film of F-43m CdS(110) on F-43m InP(110) / r²SCAN+rVV10 / valence-band offset (CdS minus InP): -0.75 eV; vs lab value: the interface of InP with CdS: valence band offset = 0.77 eV (InP's edge is the higher, (110) face, crystalline CdS on InP(110), photoemission)
I-42d ZnSnP2(110) on I-42d ZnSnAs2(110) / r²SCAN+rVV10 with dielectric-dependent hybrid r²SCAN band edges (remark: not checked against measurements) / valence-band offset (ZnSnP2 minus ZnSnAs2): -0.45 eV / conduction-band offset (ZnSnP2 minus ZnSnAs2): 0.70 eV